Calculated properties

Calculations on SnSbAsO6 [P312] with HSE yield a Debye temperature from elastic constants of 413.7 K.

Calculations on TiS [P63/mmc] (+1.5% shear strain between [11-20] and [1-100]) with HSE yield a lowest zone-center optical phonon frequency (negative if imaginary) of 256.9 cm-1.

Calculations on SrTiF6 (strontium titanium fluoride) [Fm-3m] with GGA-PBEsol (remark: doubtful) yield a mh* (harmonic average over directions) of 6.196 mₑ.

With GGA-PBEsol, we obtain for MgBiO3 (magnesium bismuth oxide) [R3] (remark: without LO-TO splitting) a highest-frequency Γ mode without LO–TO splitting of 578 cm-1.